DFT results

3-atom manganese cluster on oxygen-covered Ru(0001) (1/4 monolayer, hcp hollows, 2×2), energetically best arrangement flat on the substrate by r2SCAN+rVV10 (remark: the slab's magnetism may be an artefact) → r_min(Mn-Mn) within the cluster 2.63 angstrom, minimum distance to surface O atoms 1.95 angstrom, cluster charge by Bader (QTAIM) partitioning 1.92 e, μ_spin(cluster), Hirshfeld 4.0 μ_B, cluster–support adhesion energy, E_adh (gas-phase cluster fixed in the adsorbed geometry as reference, positive for binding) 8.47 eV
manganese cluster (n = 6) on a bare GaAs(110) substrate, energetically best arrangement flat on the substrate by r2SCAN+rVV10 (remark: its magnetic state differs between methods; the flat form isn't level) → r_min(Mn-Mn) within the cluster 2.67 angstrom, minimum distance to surface As atoms 2.50 angstrom, cluster charge by Bader (QTAIM) partitioning 2.91 e, μ_spin(cluster), Hirshfeld 25.5 μ_B, cluster–support adhesion energy, E_adh (gas-phase cluster fixed in the adsorbed geometry as reference, positive for binding) 9.91 eV